Computed values

According to DFT-HSE06, AgCsGeF<sub>6</sub> [F-43m] has a net moment of 0.0 μB per atom.

At the r2SCAN+rVV10 level, In<sub>2</sub>Bi<sub>2</sub>Se<sub>5</sub> [P-3m1] shows a net moment of 0.0 μB per atom.

At the DFT-r2SCAN level, Hf<sub>3</sub>Ge<sub>2</sub>Nb<sub>2</sub>N<sub>4</sub> [P-6m2] shows a net moment of 0.0 μB per atom.

At the r2SCAN+U level, ZnNiGeO4 [Imma] shows a net moment of 0.0 μB per atom.

At the DFT-r2SCAN level, Ti21Ge11 [Amm2] (remark: the magnetic order is undecided) shows a net moment of 0.0 μB per atom.

According to DFT-r2SCAN, NbSnS<sub>2</sub> [P6<sub>3</sub>/mmc] has a net moment of 0.0 μB per atom.

According to r2SCAN+U, BaBi4Ti4O15 [Cmc21] has a net moment of 0.0 μB per atom.

At the r2SCAN+rVV10 level, AlGaCu<sub>2</sub>Te<sub>4</sub> [Pmn2<sub>1</sub>] shows a net moment of 0.0 μB per atom.

According to DFT-r2SCAN, CaPoO<sub>3</sub> [R-3] has a net moment of 0.0 μB per atom.

According to r2SCAN+rVV10, Sc<sub>2</sub>BiAc<sub>3</sub>S<sub>6</sub> [Cmc2<sub>1</sub>] has a net moment of 0.0 μB per atom.

According to r2SCAN+rVV10, bromellite (beryllium oxide) has a net moment of 0.0 μB per atom.

According to vdW-DF-cx, SiNF [P-3m1] has a net moment of 0.0 μB per atom.

At the DFT-r2SCAN level, BaCaTi2O6 [Pmc21] shows a net moment of 0.0 μB per atom.

According to HSE06+D3, indium(I) iodide (InI) [Cmcm] has a net moment of 0.0 μB per atom.

According to DFT-r2SCAN, Hf<sub>6</sub>ScPb<sub>2</sub>N<sub>6</sub> [P-3m1] has a net moment of 0.0 μB per atom.

At the r2SCAN+rVV10 level, Ag2Hg4Ni3F30 [P-1] shows a net moment of 0.0 μB per atom.